DFT results

Within DFT-r2SCAN, Pt8Si3B in Cm is found to have a slope of wavenumber versus pressure for the highest mode at the Brillouin zone centre of 3.76 cm⁻¹ per GPa, a Gruneisen parameter of the highest-frequency Gamma-point phonon of 1.51, a Raman pressure coefficient ∂ω/∂p (highest-frequency Raman line) of 3.76 cm⁻¹ per GPa, a lowest mode Grüneisen parameter among Γ-point phonons above 50 cm⁻¹ of 1.51, a B (hydrostatic compression) of 225 GPa and a maximum zone-center phonon frequency without the nonanalytic correction of 563 1/cm.

Within DFT-PBEsol, the (021) face of Ti$_3$O$_4$F in Cmcm, no. 63 is found to have a surface energy of 0.69 J m-2.

Within r²SCAN+rVV10, the (100) face of CTe$_2$ (carbon ditelluride) in Cmce, no. 64 is found to have a surface energy of 0.13 J m-2.

Ag3Ge2Si3P6 in I-43m (temperature: 900, bands: hse06, carriers: electrons, doping: 19) was studied in phonons at Γ and the response to a field (r²SCAN+rVV10), where its ε$_s$ (AMSET input) equals 18.7 and its effective polar optical phonon energy equals 18 meV.

Rb$_9$In$_4$As$_7$ in P$\bar{1}$, no. 2 (temperature: 400) was studied in Boltzmann equation in r²SCAN+rVV10, where its mean κ$_{lat}$ at T = 400 K obtained by solving the phonon Boltzmann equation with r2SCAN force constants equals 0.32 W/(m·K), its 400 K lattice thermal conductivity (LTC) in the lowest-κ direction from r2SCAN Boltzmann transport calculations equals 0.28 W/(m·K), its ratio of κ$_L$ in the most conductive direction to that in the least conductive at 400 K (Boltzmann transport, r²SCAN) equals 1.27 and its mean phonon Γ/ω at 400 K (r2SCAN BTE) equals 6.55 %.

pyrochlore bismuth iridate was studied in DFT-r2SCAN, where its average volume per atom equals 12.5 Å3/atom.

YScTe$_2$Se$_2$ in P$\bar{1}$, no. 2 was studied in DFT-r2SCAN, where its average volume per atom equals 27.9 Å3/atom.

Cs$_2$CuVTe$_4$ in Pca2$_1$, no. 29 was studied in DFT-HSE06, where its calculated direct band gap equals 1.51 eV and its calculated E$_g$ (with SOC) equals 1.43 eV.

Within r²SCANh, CuAu-I Ga$_{0.5}$Al$_{0.5}$As is found to have an average volume per atom of 22.7 Å3/atom.

The (21$\bar{1}$) face of Zr$_5$Mo in C2/m, no. 12 was studied in DFT-r2SCAN, where its surface energy equals 1.78 J m-2.

Within r²SCAN, for the best-conducting or the mean polarisation, Li$_4$Bi$_3$ in I4/mmm, no. 139 (remark: above a zero of ε1 at 2.67 eV that is too damped to count) is found to have an energy of the lowest-lying plasmon mode for the most conducting or the mean polarization of 13.15 eV.

Within r²SCAN+D4, HfTe$_2$ (hafnium ditelluride) in R$\bar{3}$m, no. 166 is found to have an average volume per atom of 32.4 Å3/atom.

Within DFT-PBEsol, the (111) surface of TiTaRu2 in Fm-3m is found to have an E$_{vac}$ − E$_F$ of 3.76 eV.

Within DFT-r2SCAN, ZrBeSi in P6$_3$/mmc, no. 194 is found to have a resistivity ρ at 300 K of 14.5 μΩ-cm.

Hf3Te2 in I4/mmm was studied in r²SCAN+rVV10, where its K$_0$ equals 56 GPa.

CaTiTa$_3$V$_2$Co$_2$Ru$_4$Sb$_7$ in R3m, no. 160 was studied in DFT-r2SCAN, where its highest magnetic moment on any atom equals 1.10 μ_B, its volume magnetization μ$_{0M}$ equals 0.00 T and its energy by which FM order is favored over the best competing order equals -22 meV per magnetic atom.

The (110) surface of Ni2In2O7 in Fd-3m (no spin) was studied in r²SCAN+U, where its surface energy equals 2.04 J m-2.

Within DFT-r2SCAN, CaLu4Hf3N8 in R-3m is found to have a crystallographic density D$_x$ of 11.43 g cm⁻³, an energy relative to the most stable decomposition products of 22 meV per atom, a cohesion energy of 6.77 eV atom⁻¹ and a D(E$_F$) of 0.12 per eV per atom.

Within DFT-r2SCAN, Sc$_3$NbN$_4$ in Pm$\bar{3}$m, no. 221 (spin-orbit: if heavy) is found to have a r2SCAN square-wire resistivity ρ (w = 8 nm, T = 300 K, any SOC correction included) of 29.1 μΩ-cm.

Within DFT-r2SCAN, TiNbVO$_6$ in Cm, no. 8 is found to have an average volume per atom of 10.8 Å3/atom.

MgHfNi$_4$ in F$\bar{4}$3m, no. 216 was studied in DFT-r2SCAN, where its energy width of the hyperbolic regime equals 0.00 eV, its chroma C* equals 6, its CIE L* equals 78, its red–green coordinate a* equals 3, its b* component in CIE L*a*b* color space equals 5 and its minimum ħω_p over polarizations equals 3.41 eV.

NaLiCa4Sb2O2 in P2/m was studied in HSE06 with spin-orbit coupling where it matters, averaged at 300 K, over all directions, where its average hole effective mass (HSE06) equals 0.34 m_0.

NaIrSe2 in R-3m was studied in r²SCAN+rVV10, where its magnetic moment equals 0.00 Bohr magnetons per atom.

AgZnGaS$_3$ in Cm, no. 8 was studied in DFT-r2SCAN, where its calculated direct band gap equals 1.32 eV.

WRh2 in Cmcm was studied in DFT-PBEsol, where its magnetic moment equals 0.00 Bohr magnetons per atom.

Within DFT-HSE06, Zr(TeO$_3$)$_2$ in P2$_1$/c, no. 14 is found to have a calculated direct band gap of 4.86 eV and a calculated E$_g$ (with SOC) of 4.83 eV.

Within DFT-r2SCAN, RbBaSr$_3$MgSbTe$_4$ in P4/nmm, no. 129 (temperature: 300) is found to have a phonon thermal conductivity along the c axis at 300 K from r2SCAN Boltzmann transport calculations of 1.07 W/(m·K).

The (100) face of Ti$_2$Nb$_2$O$_9$ in Pmmn, no. 59 was studied in DFT-r2SCAN, where its surface energy equals 0.72 J m-2.

Within DFT-r2SCAN, L12 TaCo3 in Pm-3m is found to have a rigidity modulus of 91 GPa and a tensile modulus of 243 GPa.

The (010) face of CsSrAsSe$_4$ in Pnma, no. 62 was studied in r²SCAN+rVV10, where its surface energy equals 0.28 J m-2.

KInSb$_4$ in Pnma, no. 62 was studied in r²SCAN, on the structure from HSEsol, where its optical relative permittivity at the r²SCAN level equals 11.19.

Within r²SCAN+rVV10, Li$_7$MgCu$_4$Ge$_3$Si in P$\bar{4}$2m, no. 111 is found to have an enthalpy of formation of -0.30 eV atom⁻¹.